Calculated properties

ScB4N5 (space group I-4m2, no. 119) by DFT (PBEsol) -> lowest q = 0 optical phonon frequency ν_opt (minus sign if imaginary) 41.07 cm-1
Mo2Si (space group P-31m) by DFT (PBEsol) -> volumetric mass density 7.050 g/cm^3, mean nearest-neighbour distance 2.400 Å, lattice parameter a 5.770 Å, cell parameter along the c axis 5.392 Å, average nearest-neighbor distance at the 6-coordinate Si site 2.462 Å
SnRbK3GeAs4 (space group P1, no. 1) by MACE-MPA-0 (machine-learned potential) -> volume per atom 33.9 Å3/atom
In4HgAs4Te (space group R3m, no. 160) by DFT (PBEsol) -> volume per atom 29.4 Å3/atom
Cu3WTi4 (space group P4/mmm, no. 123) by EAM (force field) -> incompressibility 134 GPa
ZnSc2GeO6 (space group R3, no. 146) by DFT-LDA -> calculated direct gap Eg,dir 3.661 eV
Sc5Al3N8 (space group P4mm) by PET-MAD-S 1.6 (machine-learned potential) -> volume per atom 10.3 Å3/atom
titanium disulfide (space group P4_2/mnm, no. 136), external pressure of 4 GPa by DFT (r2SCAN) -> lowest q = 0 optical phonon frequency ν_opt (minus sign if imaginary) 18.43 cm-1
BaZn2Ni (space group R-3m) by MACE-MPA-0 (machine-learned potential) (remark: without LO-TO splitting) -> ω_max(Γ) 183 cm-1
Ga2PdY3 (space group P4/mmm, no. 123) by DFT (PBEsol) -> incompressibility 79 GPa
orthorhombic lanthanum lutetium oxide by PBEsol+D3 (remark: doubtful: it includes the strain energy of another functional's geometry) -> E_f -3.65 eV atom⁻¹
LiMoTa2 (space group P4/mmm, no. 123) by DFT (PBEsol) -> incompressibility 150 GPa
AlNi4Pt2Ge5 (space group I4/mmm, no. 139) by DFT (PBEsol) -> E_f -0.21 eV atom⁻¹
Al2InZr (space group P4/mmm, no. 123) by hybrid DFT (HSE06) -> lowest q = 0 optical phonon frequency ν_opt (minus sign if imaginary) 126.8 cm-1
TiSc2B6 (space group P6/mmm, no. 191) by DFT (r2SCAN) -> volumetric mass density 3.934 g/cm^3, mean nearest-neighbour distance 2.002 Å, lattice parameter a 5.375 Å, cell parameter along the c axis 3.419 Å, average nearest-neighbor distance at the 12-coordinate Ti site 2.457 Å
InTi2O (space group P6_3/mmc, no. 194) by hybrid DFT (HSE06) (remark: without LO-TO splitting) -> ω_max(Γ) 467 cm-1
HfTeCl2 (space group R3m, no. 160) by rev-vdW-DF2 -> electron band mass 0.81 m_e
GaPS3Se (space group P1) by DFT (r2SCAN) -> calculated bandgap energy 2.46 eV
Zn2HgBeS4 (space group R3m, no. 160), -0.75% axial strain in the [1-100] direction by hybrid DFT (HSE06) -> calculated bandgap energy 2.01 eV
FeCaSrBaSe6 (space group F-43m, no. 216) by DFT (r2SCAN) -> net spin moment 0.35 μB/atom
C4N6 (space group Cmce, no. 64) by HSE06+D3(BJ) -> lowest q = 0 optical phonon frequency ν_opt (minus sign if imaginary) 51.92 cm-1
Ba4Cu2AsP (space group P2/m), on the lattice of Ba4Au2AsP by HISS -> calculated direct gap Eg,dir 1.378 eV
Al2MgSeS2Te (space group P1, no. 1) by DFT (PBEsol) -> ε(0) 8.5
GaScIn2N4 (space group Cm) by PET-OMAD-S (machine-learned potential) -> volume per atom 11.5 Å3/atom